CdInSbS (space group Cm)
functional: HSE06 hybrid DFT
calculated bandgap: 0.34 eV

monoclinic As1 Cd1 Cl1 O2 (space group P2_1/m)
functional: OFR2
orientationally averaged effective hole mass (harmonic average): 1.560 m_0